Calculated properties

| crystal | symmetry | case | functional | remark | theoretical E_g [eV] |
|---|---|---|---|---|---|
| monoclinic ordered Ba₀.₇₅Sr₀.₂₅C₂ | C2 | - | evGW0@r2SCAN | - | 4.35 |
| trigonal AgInRuH₆ | P312 | - | DD-PBE0 | - | 1.44 |
| tetragonal InNi₂Si₂ | I4/mmm | fixed MgNi₂Si₂ cell | DFT (PBEsol) | - | 0.00 |
| CsBiIn2Br6 | R3 | - | HISS | - | 3.24 |
| rhombohedral Co₂NiSn₂ | R3m | - | HSE06 hybrid DFT | - | 0.00 |
| rhombohedral Zr₂CO | R3̄m | - | r2SCAN+rVV10 | - | 0.00 |
| hexagonal YPtAs | P6₃mc | - | WC | - | 0.00 |
| Li3ClI2 | Imm2 | -0.75% biaxial strain in the (001) plane | HSE06 hybrid DFT | - | 5.15 |
| trigonal W₂Ti₂S₇Se | P3m1 | - | HSE06+D3(BJ) | - | 0.00 |
| K3NaN4F2 | Cm | - | HSE06 hybrid DFT | - | 0.00 |
| monoclinic Sr₂AgAuO₄ | C2/m | +0.5% (100) biaxial strain | DD-RSH-CAM | - | 2.28 |
| PtCuAg2 | P4mm | - | r2SCAN+SOC | - | 0.00 |
| BeZnSTe | R3m | +1.6% uniaxial strain along [0001], other dimensions held | HSE06 hybrid DFT | - | 1.67 |
| monoclinic hafnium tungstate (HfW₂O₈) | C2/m | - | HSE06 hybrid DFT | - | 5.09 |
| monoclinic Be₂Zn₃CdSe₂Te₄ | C2 | +2% [100] uniaxial strain | HSE06 hybrid DFT | - | 2.15 |
| cubic Ca₃AlO | Pm3̄m | - | HSE06 hybrid DFT | - | 0.00 |
| monoclinic In₂Ga₂TeS₅ | Cm | - | r2SCAN+D3(BJ) | - | 1.44 |
| orthorhombic ordered Fe₂As₀.₅P₀.₅ | Imma | - | PBEsol+SOC | not the ground state | 0.00 |
| trigonal AlGeO₃ | P3̄1m | under 5 GPa pressure | LAK | - | 4.55 |
| cubic TaRhGe | F4̄3m | - | HSE06 hybrid DFT | - | 1.75 |
| monoclinic GeSiS₂Se₂ | C2 | - | r2SCAN meta-GGA | - | 2.14 |
| CuAg | Pmmn | - | HSE06 hybrid DFT | - | 0.00 |
| monoclinic CsMg₂Cl₅ | C2 | - | HSE06 hybrid DFT | - | 6.20 |
| hexagonal AlZr₄InC₂ | P6̄m2 | - | HSEsol | - | 0.00 |
| Mg3Zn2Se5 | I-4m2 | - | HISS | - | 3.44 |
| Sr2Sc2InGa | Imma | - | DFT-LDA | - | 0.00 |
| orthorhombic TiMoAuAl | Pmmm | - | optB88-vdW | - | 0.00 |
| rhombohedral Cu₃InSnSe₂ | R3̄m | - | HSE06 hybrid DFT | - | 0.00 |
| cubic ordered MgS₀.₂₅Se₀.₇₅ | Pm3̄m | +1.6% strain along [110], no Poisson relaxation | DSH | - | 2.97 |
| trigonal CsLiZnF₆ | P312 | shear strain of +1.5% between the [112̄0] and [11̄00] directions | HSE06 hybrid DFT | doubtful | 0.48 |
| rhombohedral Cd₃MgS₂Te₂ | R3m | - | HSE06 hybrid DFT | - | 1.00 |
| stannite Cu₂HgGeTe₄ | I4̄2m | - | HSE06 hybrid DFT | - | 0.41 |